Simulation summary

CsTaBr3 in P63/mmc (constrained to the CsTaCl3 lattice) was studied in HSE (remark: doubtful: the k-mesh, or the interpolation on it, may be too coarse), where its average DOS within approximately ±0.2 eV of the Fermi level equals 0.138 states/eV per atom.
Within LDA (VWN), ScPd8 in I4/mmm is found to have an average DOS within approximately ±0.2 eV of the Fermi level of 1.105 states/eV per atom.
NbV4Rh in F-43m ([001] axis strained uniaxially by -3%) was studied in HSE, where its average DOS within approximately ±0.2 eV of the Fermi level equals 0.812 states/eV per atom, its strain energy E_s equals 6.945 meV per atom and its uniaxial tensile stress (negative in compression) equals -5.169 GPa.
VMoCr2C2 in Pm was studied in r²SCAN, where its average DOS within approximately ±0.2 eV of the Fermi level equals 0.712 states/eV per atom, its Voigt–Reuss–Hill shear modulus equals 151.4 GPa, its VRH Young's modulus equals 385.8 GPa, its VRH Poisson's ratio equals 0.274, its longitudinal wave velocity of the polycrystalline aggregate equals 8.241 km/s and its isotropic aggregate V_S equals 4.599 km/s.
NbGe in Immm ([100] axis strained uniaxially by +0.75%) was studied in BEEF-vdW, where its average DOS within approximately ±0.2 eV of the Fermi level equals 0.299 states/eV per atom and its average v_F equals 3.288 10⁵ m/s.
Within GGA-PBEsol, NbRuIrCu in Pmmm (-1.2% biaxial strain in the (001) plane) is found to have an average DOS within approximately ±0.2 eV of the Fermi level of 0.899 states/eV per atom, an average v_F of 2.883 10⁵ m/s, a strain energy E_s of 5.025 meV per atom and a mean in-plane stress σ_∥ (positive = tensile) of -4.685 GPa.
Within optB88-vdW, Ru3Ni in I4/mmm (at 2 GPa) is found to have an average DOS within approximately ±0.2 eV of the Fermi level of 1.359 states/eV per atom and an average v_F of 3.382 10⁵ m/s.
Mo3Ru2 in R-3m was studied in LDA (VWN), where its average DOS within approximately ±0.2 eV of the Fermi level equals 0.844 states/eV per atom.
Within MVS, SrSc2FeO6 in R-3 is found to have an average DOS within approximately ±0.2 eV of the Fermi level of 0.513 states/eV per atom, a spin polarization P close to the Fermi level of 100 % and a maximum local spin moment of 3.481 μ_B.
Ti5Cu3Pt2 in P3m1 was studied in r²SCAN, where its average DOS within approximately ±0.2 eV of the Fermi level equals 0.802 states/eV per atom.
Within LDA, Hf6ZnBi2 in P-62m is found to have an average DOS within approximately ±0.2 eV of the Fermi level of 0.455 states/eV per atom.
Within LDA+U, GdCoPb5 in P4/mmm is found to have an average DOS within approximately ±0.2 eV of the Fermi level of 0.663 states/eV per atom, a spin polarization P close to the Fermi level of -0.62 % and a maximum local spin moment of 6.950 μ_B.
Within GGA-PBEsol, Mg2Y3Sn in P-3m1 (biaxially strained by +2.4% in the (0001) plane, cell otherwise fixed) is found to have an average DOS within approximately ±0.2 eV of the Fermi level of 0.760 states/eV per atom, a strain energy E_s of 12.47 meV per atom and a mean in-plane stress σ_∥ (positive = tensile) of 3.109 GPa.
Within SOGGA11, Sc3ZrPt2 in P4/mmm is found to have an average DOS within approximately ±0.2 eV of the Fermi level of 0.873 states/eV per atom.
Within LDA, V4N in Pm-3m is found to have an average DOS within approximately ±0.2 eV of the Fermi level of 1.264 states/eV per atom.
Fe3Pd5 in P4/mmm was studied in r²SCAN, where its average DOS within approximately ±0.2 eV of the Fermi level equals 0.580 states/eV per atom, its spin polarization P close to the Fermi level equals -58.67 % and its maximum local spin moment equals 3.254 μ_B.
Within SCAN+rVV10, Ca2NbO4 in I4/mmm (constrained to the Sr2NbO4 lattice) is found to have an average DOS within approximately ±0.2 eV of the Fermi level of 0.454 states/eV per atom.
Within HSE12, SrCu2Ga2 in P4/nmm is found to have an average DOS within approximately ±0.2 eV of the Fermi level of 0.357 states/eV per atom.
Within r²SCAN, Pd5AgP in P4/mmm is found to have an average DOS within approximately ±0.2 eV of the Fermi level of 0.421 states/eV per atom.
Within MS1, In2Au2Sn3 in I4/mmm is found to have an average DOS within approximately ±0.2 eV of the Fermi level of 0.405 states/eV per atom.
BaCu4As2 in R-3m (-0.8% biaxial strain in the (0001) plane) was studied in r²SCAN, where its average DOS within approximately ±0.2 eV of the Fermi level equals 0.244 states/eV per atom, its strain energy E_s equals 1.702 meV per atom and its mean in-plane stress σ_∥ (positive = tensile) equals -1.552 GPa.
Ti3Co2PdSi3 in Amm2 was studied in WC, where its average DOS within approximately ±0.2 eV of the Fermi level equals 0.826 states/eV per atom.
Within HSEsol, LuZrSi2 in Amm2 (remark: doubtful: differences from other cells or methods may come from unequal k-meshes, smearings or other settings) is found to have an average DOS within approximately ±0.2 eV of the Fermi level of 0.322 states/eV per atom.
CuZr2Sb3 in P-4m2 was studied in HSE, where its average DOS within approximately ±0.2 eV of the Fermi level equals 0.289 states/eV per atom, its Voigt–Reuss–Hill shear modulus equals 52.01 GPa, its VRH Young's modulus equals 132.9 GPa, its C11 equals 157.4 GPa, its C12 equals 74.39 GPa and its C13 equals 65.15 GPa.
Nb3Au2 in I4/mmm (+0.5% (001) biaxial strain) was studied in TM, where its average DOS within approximately ±0.2 eV of the Fermi level equals 0.673 states/eV per atom.
Pd3Au2AgPb2 in Amm2 was studied in r²SCAN, where its average DOS within approximately ±0.2 eV of the Fermi level equals 0.460 states/eV per atom.
Fe (iron) in Fm-3m ([111] axis strained uniaxially by +1.5%) was studied in GW (G0W0@PBE) (remark: doubtful: the k-mesh, or the interpolation on it, may be too coarse), where its average DOS within approximately ±0.2 eV of the Fermi level equals 1.607 states/eV per atom.
Within GGA-PBEsol, CuO (cupric oxide) in P42/mmc (under +1.5% shear between [001] and [100]) is found to have an average DOS within approximately ±0.2 eV of the Fermi level of 0.546 states/eV per atom, an average v_F of 3.054 10⁵ m/s, a strain energy E_s of 0.064 meV per atom and a σ_shear of 0.115 GPa.
Within BEEF-vdW, AgCu in P4/mmm ([100] axis strained uniaxially by +1%) is found to have an average DOS within approximately ±0.2 eV of the Fermi level of 0.295 states/eV per atom, a strain energy E_s of 0.341 meV per atom and a uniaxial tensile stress (negative in compression) of 0.652 GPa.
V3W2C2N3 in R3m was studied in r²SCAN (remark: doubtful: the average over energy may be far from the value at the Fermi level itself, and can even change the other way), where its average DOS within approximately ±0.2 eV of the Fermi level equals 0.595 states/eV per atom.
Within LDA, TiMn2Fe5 in I4/mmm (at p = 5 GPa) is found to have an average DOS within approximately ±0.2 eV of the Fermi level of 1.253 states/eV per atom, a spin polarization P close to the Fermi level of -21.31 % and a maximum local spin moment of 0.728 μ_B.
Within r²SCAN, CoNiAs in P-62m is found to have an average DOS within approximately ±0.2 eV of the Fermi level of 0.639 states/eV per atom.